Computed values

| compound | symmetry | system | method | surface energy per unit area [J/m²] |
|---|---|---|---|---|
| Au4 Cr1 | I4/m | (121) surface | DFT-r2SCAN | 1.02 |